Simulation summary

Q: What does B3LYP-D4/C-PCM with no outer waters give for [TeOF5(OH)]²⁻(aq) (pentagonal bipyramidal, singlet)?
A: The O-H bond length of the most positive H is 0.976 Å, the zero-point energy is 67.3 kJ/mol and the coordination number of Te is 7.

Task: estimate the r2SCAN+rVV10 result for a (110) superlattice of rutile TiO2 and SiO2 (2 and 2 cation planes in turn, stress-free, space group Pmma) (remark: not checked against measurements).
Answer: effective coordination number of Si 5.9, largest displacement of Si from its ideal site 0.11 Å and largest displacement of O from its ideal site 0.21 Å

Q: What does a mean-field microkinetic model on r2SCAN+rVV10//rev-vdW-DF2 (worse than guessing on published processes) give for Rh deposition on a Rh(111) substrate by thermal ALD with sequential CpRh(η2-C2H4)2 and O3 exposures (doses: 10 Pa for 2 s then 100 Pa for 10 s, with 5 s purges) (remark: this model missed its lab check; depends on steps whose barriers are unknown; the model has no sink for the precursor's carbon, so any that stays limits growth; no sign that the precursor is stable; the slab's lower magnetic state isn't used)?
A: The highest temperature of the ALD window (scanned from 50 to 400 °C) is 400 °C.

Q: What does r2SCAN+rVV10 give for the etch step (*Ge)2GeCl2 + H(g) → (*Ge)GeHCl2 + *Ge• (H• breaking the Ge-Ge back bond; once the site has reacted with 1 Cl2) on Ge(100)-(2×1):Cl with one Cl on each dimer atom (1.28 nm² cell) (remark: includes the strain of a crowded layer; its electronic state is in doubt)?
A: The zero-point correction to the reaction energy (from the separated reactants to the product) is 0.20 eV.

Q: What does DFT (r2SCAN) give for GaN (wurtzite), Gd content 33.3% of cation sites ((0001) film at +3% biaxial strain, one quasi-random Ga32Gd16N48 cell) (remark: not checked against measurements)?
A: The static permittivity perpendicular to c (at fixed strain) is 13.36 and the static permittivity along c (at fixed strain) is 17.07.

Q: What does transition-state theory on r2SCAN+rVV10 give for (cyclopentadienyl)tris(dimethylamido)hafnium adsorbed on a full inhibitor layer of butanoic acid (bound by nPrCOOH + OH* → C4H7O2* + H2O; 5.0 per nm²), less one molecule per cell, on amorphous HfO2 with 6.7 OH per nm² (1.19 nm² cell, gas at 10 Pa) (remark: not checked against measurements; one patch of a glass that a learned potential made; with estimated vibrations)?
A: The log10 of the equilibrium fractional coverage by the intact molecule, ignoring reactions (250 °C) is -6.7.

Task: estimate the DD-r2SCAN result for a H interstitial (H_i) in A-La2O3 (in its lowest form at each charge) (remark: not checked against measurements).
Answer: relaxation volume (charge -1, Fermi level at the valence band top) 2.9 Å³, relaxation volume (charge -1, Fermi level at the conduction band bottom) 2.5 Å³, slope of the formation energy with tensile biaxial strain in the (001) plane (charge -1, Fermi level at the valence band top) -96 meV/% and slope of the formation energy with tensile strain under uniaxial stress along [100] (charge -1, Fermi level at the valence band top) -18 meV/%

Q: What does PBEsol on HSE06 geometries give for Pt on Si's site next to interstitial O in diamond cubic Si (Fd-3m) (charge +1, spin 1/2, about Cs symmetry, nucleus: Si with 3 Si at 2.36 to 2.39 Å and 1 Pt at 2.37 Å, 2.37 Å from the atom with the most spin, mean of 2 alike) (remark: probably depends on the cell's size; the isotropic part lacks core polarization)?
A: The isotropic ²⁹Si hyperfine coupling a is -9.84 MHz and the axial ²⁹Si hyperfine coupling b (A∥ = a + 2b) is -6.17 MHz.